First-principles data

| crystal | symmetry | method | result |
|---|---|---|---|
| C₁₁H₁₂ClN | P2₁ | r2SCAN+rVV10 | field gradient Vzz (N) 2.24 ×10²¹ V/m²; field gradient's asymmetry (N) 0.11; quadrupole coupling size (N) 1.11 MHz; highest NQR line (N) 0.861 MHz; field gradient Vzz (Cl) -4.02 ×10²¹ V/m²; field gradient's asymmetry (Cl) 0.15 |
| CuScCl4 | C2/c | HSE | calculated band gap 3.22 eV |
| CaPt₄Sb₂ | P4₂/mnm | r²SCAN | absorption of a small sphere in water (400 to 700 nm) 20 μm²/μm³; absorption of a small sphere in water (700 to 1350 nm) 5.7 μm²/μm³ |
| TlSO₃Cl | R3̄m | r²SCAN | distance to the next valence band 0.02 eV |
| Mg₂Zr₂C | R3̄m | r²SCAN | interband ε2 (0.5 eV) 28; interband ε2 (0.75 eV) 50; interband ε2 (1 eV) 42; interband ε2 (1.25 eV) 48; interband ε2 (1.5 eV) 42; interband ε2 (2 eV) 18 |
| Pd₂AgZn₃ | P4/mmm | r²SCAN | resistivity times mean free path along worst axis 10.7 ×10⁻¹⁶ Ω m² |
| Hf3Nb2Ga3 | P63/mcm | r²SCAN | electrons per atom (filled shells, Hf 5d) 2.9; band centre from the Fermi level (filled shells, Hf 5d) -1.60 eV; electrons per atom (filled shells, Nb 4d) 4.2; band centre from the Fermi level (filled shells, Nb 4d) -1.80 eV; electrons per atom (filled shells, Ga 4s) 1.0; band centre from the Fermi level (filled shells, Ga 4s) -6.66 eV |
| TiVW₆ | P4/mmm | r²SCAN | colour CIELAB (L*) 79; colour CIELAB (a*) 1; colour CIELAB (b*) 2; colour CIELAB (C*) 3 |